Simulation summary

HfVO4 (P4/mmm)
functional: TPSS
computed energy band gap: 0.0 eV

ordered In0.5Ga0.5As0.5Sb0.5 (Pmm2), -2.25% uniaxial strain along [010]
functional: PET-OMat-S (machine-learned potential)
volume: 30 Å3/atom

ZnO (P4/nmm)
functional: PBE+D3(BJ)
lowest zone-center optical phonon frequency (negative if imaginary): -199.5 cm-1

W2MoTe6, sheet
functional: GLLB-SC
electron effective mass: 0.42 m_0

osbornite (TiN), +1% biaxial strain in the (110) plane
functional: GFN1-xTB (tight binding)
remark: without LO-TO splitting
ω_max(Γ): 284 cm-1

TaMoCo2 (Cmmm)
functional: AM05
density of states N(E) averaged over approximately EF ± 0.2 eV: 0.933 states/eV per atom
Fermi velocity averaged over the Fermi surface: 3.943 10⁵ m/s

NiAl7 (P-6m2), +2.25% biaxial strain in the (0001) plane
functional: DFT-PBEsol
density of states N(E) averaged over approximately EF ± 0.2 eV: 0.386 states/eV per atom
elastic strain energy: 7.736 meV atom⁻¹
mean in-plane stress σ∥ (positive = tensile): 3.520 GPa

SnPbSi2O8 (Imm2), on the lattice of SnGeSi2O8
functional: DFT-PBEsol
mean distance to the closest neighbouring atom: 1.763 Å
average Pb-site bond length (6 nearest neighbors): 2.034 Å

akimotoite (MgSiO3) (R-3)
functional: DFT-PBE
bulk modulus: 188 GPa
expt.: bulk modulus = 212 GPa (ilmenite, adiabatic)

FeMo2 (P-3m1), P-3m1 order with 42% unlike pairs
functional: PET-OMat-S (machine-learned potential)
volume: 14 Å3/atom

CoCu2 (C2/m)
functional: DFT-PBE
crystallographic density Dx: 8.807 g/cm^3
mean distance to the closest neighbouring atom: 2.462 Å
a: 8.198 Å
b lattice parameter: 3.571 Å
c: 5.114 Å
conventional-cell β: 110.4 degrees

ordered Mg0.5Zn0.5O (R-3m), +4.5% uniaxial strain along [0001], other dimensions held
functional: DFT-PBE
elastic strain energy: 17.57 meV atom⁻¹
σ_uniaxial (tensile > 0): 12.77 GPa

R8 Si
functional: HSEsol
remark: doubtful: the gap is so narrow that the bands may be crossed or inverted
computed minimum direct band gap: 1.124 eV
expt.: Si (diamond, Fd-3m): smallest direct gap = 3.4 eV (approximate)

ordered Cd0.5Mg0.5S0.75Te0.25 (Pmmm), at 8 GPa
functional: DFT-PBEsol
volume: 19 Å3/atom

KCoZrF7 (Cmcm)
functional: PBE+U
largest local spin magnetic moment μ_spin: 2.800 μ_B

4H-ZnS (P63mc), -0.8% biaxial strain in the (0001) plane
functional: AM05
elastic strain energy: 1.451 meV atom⁻¹
mean in-plane stress σ∥ (positive = tensile): -1.487 GPa

T-La2CuO4 (I4/mmm), +2% biaxial strain in the (001) plane
functional: SevenNet-0 (machine-learned potential)
elastic strain energy: 7.483 meV atom⁻¹
mean in-plane stress σ∥ (positive = tensile): 4.122 GPa

RuSi (Fm-3m)
functional: PET-OMat-S (machine-learned potential)
energy difference ΔE with respect to the P213 phase: 655.8 meV atom⁻¹

PtNi3In4 (R3)
functional: PET-OMat-S (machine-learned potential)
volume: 17 Å3/atom

ordered In0.5Al0.5Se (Cm), +2% uniaxial strain along [100]
functional: GLLB-SC
computed energy band gap: 1.6 eV

ZnAl4 (Ccce)
functional: DFT-PBE
remark: doubtful: the k-mesh, or the interpolation on it, may be too coarse
density of states N(E) averaged over approximately EF ± 0.2 eV: 0.378 states/eV per atom

ordered CdS0.5Se0.5 (C2/m), -0.75% biaxial strain in the (100) plane
functional: revPBE+D3(BJ)
computed minimum direct band gap: 0.441 eV

Li7SbO6 (R3)
functional: DFT-PBEsol
remark: doubtful
harmonic mean of the directional hole effective masses: 4.791 m_0

Mn2Si5 (P4/mmm)
functional: MACE-MPA-0 (machine-learned potential)
C44: 69.49 GPa
VRH Poisson's ratio: 0.280
aggregate compressional wave velocity VP: 7.582 km s⁻¹
vt (polycrystal): 4.192 km s⁻¹
ΘD (elastic): 582.5 K

Ti (P6/mmm), +1% uniaxial strain along [11-20], other dimensions held
functional: WC
computed energy band gap: 0.0 eV
expt.: unstrained Ti (hexagonal): band gap = 0 eV (a metal, no gap)

ordered Hf0.25Ti0.75Se2 (P-4m2), at 1 GPa
functional: PET-OMat-S (machine-learned potential)
volume: 22 Å3/atom

Bi2RuLaO6 (R3)
functional: DFT-PBEsol
crystallographic density Dx: 8.456 g/cm^3
mean distance to the closest neighbouring atom: 2.138 Å
a: 5.887 Å
c: 14.80 Å
average La-site bond length (6 nearest neighbors): 2.384 Å

Pt2Te3 (R-3m), +2.4% uniaxial strain along [0001]
functional: DFT-PBE
density of states N(E) averaged over approximately EF ± 0.2 eV: 0.278 states/eV per atom

GeZn2O3 (P3m1)
functional: optB86b-vdW
remark: doubtful: it includes the strain energy of another functional's geometry
ΔHf: -1.3 eV/atom

ordered TiS0.5SeTe0.5 (P3m1), +3% biaxial strain in the (0001) plane
functional: rev-vdW-DF2
strain along the (0001) plane normal: -2.712 %

Co3PtSi8 (C2/m)
functional: DFT-PBEsol
average Pt-site bond length (8 nearest neighbors): 2.467 Å

HgZn3S4 (P3m1), +2% biaxial strain in the (10-10) plane
functional: MACE-MPA-0 (machine-learned potential)
elastic strain energy: 5.742 meV atom⁻¹
mean in-plane stress σ∥ (positive = tensile): 2.088 GPa